Calculations on the reaction Ir(cod)Cp(g) + 13/2 N2H4(g) → Ir(s) + 13 HCN(g) + 15 H2(g) (cod: 1,5-cyclooctadiene) with CCSD(T) with measured sublimation enthalpies yield a change in enthalpy on reaction, ΔH, at 298 K of 9.08 eV.
Calculations on the H interstitial near the SiO₂/Si(001) interface (model 3) (8.3 Å into the Si from interface 1, bonded to 2 Si at charge +1, bonded to 1 Si at charge -1) with HISS (remark: one site in one model; a metastable level in HSE06; the same calculation in HSE06 missed its lab check) yield a defect level (+1/0) above EV of silicon of 1.13 eV and a defect level (0/-1) above EV of silicon of 0.95 eV.
Calculations on phenylphosphonic acid adsorbed on amorphous Al₂O₃ with 7.2 OH/nm² (1.11 nm² cell) with r2SCAN+rVV10 (remark: includes a surface proton's move; one patch of a glass that a learned potential made; the slab has a lower form) yield a shortest O–Al distance between the molecule and the surface (O in the molecule, Al in the surface) of 1.84 Å, a shortest H–O distance between the molecule and the surface (H in the molecule, O in the surface) of 1.29 Å, a largest relative O–H bond length change (elongation) in the adsorbed molecule of 18 % and a net QTAIM (Bader) charge of the adsorbed species of -0.15 e.
With r2SCAN, we obtain for N on O's site in amorphous In-Ga oxide (In:Ga = 1:5) (at an O site originally bonded to Ga at 1.89 Å, Ga at 1.93 Å, Ga at 2.06 Å, Ga at 2.28 Å, Fermi level at the conduction band minimum, against ½N2 and ½O2) (remark: a learned potential made the glass; not checked against measurements, and a related check on crystals missed; one site in one model) a ΔEf (charge -1) of 3.89 eV.
With PBE0-D3(BJ)//ωB97X-D3(BJ), we obtain for the gas-phase ion-pair formation e⁻ + SnH3(OH) → SnH2(OH)⁺ + H⁻ + e⁻ (remark: not checked against measurements) an Eth (thermochemical, 0 K) of 9.93 eV.
With HSE06 on r2SCAN+rVV10 geometries, we obtain for Pca2₁ ZrO₂ with 6.25% Ge on the cation sites ((001) film at 0% biaxial strain, one quasi-random Zr30Ge2O64 cell, lowest unconstrained path found for polarization reversal in 32 formula units) (remark: not checked against measurements) a ferroelectric switching barrier of 5.7 meV per formula unit.
With HISS, we obtain for a vacancy on the oxygen sublattice next to hydrogen at an interstitial site in beta-gallium(III) oxide in #12 (on the O site with 3 Ga neighbours at a mean 1.91 Å, net spin 1 μB at charge +2 and 0 μB at charge +1, in a metastable form at charge +2) (remark: one charge is never the lowest (negative U); the pair isn't bound at some charges; from an extrapolated curve; such values missed their lab check) a relaxation energy in charge state +2, from the equilibrium geometry of charge state +1 of 1.29 eV and a SHR in charge state +2, from the geometry of charge state +1 of 35.
Calculations on the reaction CoCp(CO)2 → C7H4CoO2* + H* (by C-H scission; CoCp(CO)2 = dicarbonyl(cyclopentadienyl)cobalt) on bare W(110) (1.13 nm² cell) with r2SCAN+rVV10 (remark: this method missed its lab check on barriers; the adsorbed molecule has a nearly broken bond) yield a barrier height measured from the adsorbed state of 0.90 eV.
Calculations on wurtzite Al0.75Sc0.25N with Ga on 8.33% of the cation sites ((0001) film at -3% biaxial strain, one quasi-random Al32Sc12Ga4N48 cell, uniform polarization reversal through the layered hexagonal structure) with HSE06 on r2SCAN+rVV10 geometries yield a computed electronic band gap (at the transition state) of 3.18 eV.
Calculations on the reaction Rh(acac)(CO)2(g) + 27/4 O2(g) → Rh(s) + 7 CO2(g) + 7/2 H2O(g) (acac: acetylacetonate) with CCSD(T) with measured sublimation enthalpies yield a change in enthalpy on reaction, ΔH, at 298 K of -30.80 eV.
Calculations on H interstitial at the Σ3 (111)[11̄0] symmetric tilt grain boundary in CsCl-type RuAl (most stable interstitial site, one solute atom per 0.62 nm²) with r2SCAN (remark: not checked against measurements) yield a solute segregation energy from a bulk interstitial position in RuAl (negative for binding) of -0.05 eV.
Calculations on germanium in #227 (under a constant hydrostatic pressure of 8 GPa, in tension along [111], other stresses relaxed, stress and strain counted from the hydrostatic state) with RPBE yield a true tensile stress σ at ε = 1% of 1.60 GPa, a true tensile stress σ at ε = 2.5% of 3.86 GPa, a true tensile stress σ at ε = 5% of 7.34 GPa, a true tensile stress σ at ε = 7.5% of 10.5 GPa, a true tensile stress σ at ε = 10% of 13.2 GPa and a true tensile stress σ at ε = 12.5% of 15.1 GPa.
With r2SCAN+rVV10, we obtain for RuCp2 adsorbed on fluorinated bixbyite In2O3(111), with 3.4 bridging F per nm² (coverage 0.56 per nm², intact) (remark: not checked against measurements) an Ead (negative values indicate attraction to the surface) of -1.26 eV.
Calculations on rock salt AlN with In on 16.7% of the cation sites (stress-free, one quasi-random Al40In8N48 cell) with r2SCAN (remark: not checked against measurements) yield an a-axis lattice parameter of 4.168 Å.
Calculations on an O vacancy (charge +1; the missing O was bonded to 1 In, 1 Ga and 1 Zn; nearest metals In at 1.9 Å, Zn at 2.0 Å, Ga at 2.7 Å, Zn at 3.4 Å and Ga at 3.5 Å) in a-InGaZnO (In:Ga:Zn = 1:2:1) with HSE06 on r2SCAN geometries (remark: not checked against measurements; a learned potential made the glass; it may ionize in a larger cell; this form is never the stable one in HSE06) yield a root-mean-square width of the entire electron spin resonance spectrum arising from indium, gallium and hydrogen hyperfine interactions of 422.4 mT, an rms EPR linewidth ΔB_rms (whole pattern, In, Ga and H hyperfine structure, top-contributing nucleus left out) of 13.5 mT and a fractional spin participation ratio in a supercell of approximately 170 atoms of 0.035.
With HSE06 ΔSCF on r2SCAN+rVV10 geometries, we obtain for a C atom (in a molecule with no bond to the surface; bonded to 3 H and N; one of 6 alike) of intact adsorbed SiH(NMe2)3 on amorphous SiO₂ with 4.1 OH groups/nm² (coverage 0.69 per nm²) (remark: its lab check passed, but had no case like this; one small patch, and a learned potential made the glass; the surface is metastable, as it has a lower form) a C 1s binding energy (referenced to the vacuum level of the adsorbate-free surface, calibrated to one measured line) of 291.11 eV.
Calculations on brittle cleavage along a (111) sheet of Ir solutes occupying Cu lattice sites in copper in #225 (4.52 Ir per nm² or 1 per 4 primitive cells of the plane, neutral cell, cut between atomic planes 2.06 Å apart) with r2SCAN yield an unrelaxed cleavage energy at full separation of 3.367 J/m².
Calculations on the gas-phase reaction SnF2 → SnF + F with ωB97M-V//PBE0-D3(BJ) (remark: spin-orbit coupling is treated only roughly) yield an enthalpy of bond dissociation at 298 K of 505.4 kJ mol⁻¹, a Gibbs energy change on reaction at 298 K and 1 bar of 470 kJ mol⁻¹, a Gibbs energy change on reaction at 500 K and 1 bar of 446 kJ mol⁻¹ and a Gibbs energy change on reaction at 700 K and 1 bar of 422 kJ mol⁻¹.
Calculations on MeCHO adsorbed on TiN(111), with a full layer of O in the places of the next N (coverage 1.08 per nm², intact) with r2SCAN+rVV10 (remark: not checked against measurements; an idealized termination; a bond of the surface opens) yield an Ead (negative values indicate attraction to the surface) of -0.64 eV.
Calculations on the Ag solute atom at the (110) surface of molybdenum in #229 (unreconstructed, with the step along [1-11], on the vicinal (5 4 -1) surface with terraces 11.5 Å wide, one Ag per 8.1 Å of step) with PBEsol (remark: not checked against measurements) yield an energy gain on moving from the preferred terrace site to the preferred step site (positive if more stable at the step) of 0.45 eV, a change in step line energy upon Ag segregation from the terrace to the step edge of -55 meV/Å, a base-10 logarithm of the occupation of the most favourable step site relative to the most favourable terrace site (dilute Boltzmann approximation, 25 °C) of 7.6, a base-10 logarithm of the occupation of the most favourable step site relative to the most favourable terrace site (dilute Boltzmann approximation, 200 °C) of 4.8 and a base-10 logarithm of the occupation of the most favourable step site relative to the most favourable terrace site (dilute Boltzmann approximation, 400 °C) of 3.4.
Calculations on free-standing wz-AlN(0001) (bulk space group P6_3mc, thickness of 2 cation layers) (bare, faces named by its polarization as cut) with one-shot HSE06 on r2SCAN+rVV10 orbitals and geometries (remark: not checked against measurements; the film left that phase as it relaxed, and what it became depends on the search; the k-mesh can miss a band edge) yield an IP of the P+ surface of 6.55 eV, an ionization energy of the negative polar surface of 6.56 eV, an E_vac − E_CBM at the positive polar face of 1.44 eV, an Eea (negatively polarised face) of 1.44 eV and a computed electronic band gap (counting any surface states) of 5.12 eV.
With dielectric-dependent range-separated hybrid r2SCAN, we obtain for oxygen adatom on a single layer of InSe in vacuum, with no substrate (remark: the defect holds the carrier little better than the perfect sheet does; the same atoms are lower as another defect; such values missed their lab check) a transition level ε(2+/1+) measured from the VBM of -0.20 eV, a transition level ε(2+/1+) measured down from the CBM of 3.38 eV, a CTL (+2/+1) w.r.t. vacuum of -7.15 eV, a transition level ε(1+/0) measured from the VBM of 0.20 eV, a transition level ε(1+/0) measured down from the CBM of 2.98 eV and a CTL (+1/0) w.r.t. vacuum of -6.75 eV.
Calculations on aniline adsorbed on bare In0.5Ga0.5As(110) (coverage 0.69 per nm², intact) with r2SCAN+rVV10 (remark: the alloy is an ordered stand-in) yield a shortest bond from adsorbate N to surface Ga of 2.21 Å, a largest Δd(C-N) on adsorption of 0.040 Å, a largest Δd(N-H) on adsorption of 0.018 Å and a largest change in carbon-carbon bond length on adsorption of -0.011 Å.
With HSE06, we obtain for yttrium at an interstitial site in diamond cubic silicon (charge +1, spin 1, about C3v symmetry, nucleus: Si with 4 Si at 2.31 to 2.55 Å and 1 Y at 2.57 Å, 2.57 Å from the atom with the most spin, mean of 3 alike) (remark: the ground state is unsure; the isotropic part lacks core polarization) a Si-29 contact hyperfine constant of -37.8 MHz and a ²⁹Si dipolar hyperfine coupling T (A∥ = a_iso + 2T) of -1.75 MHz.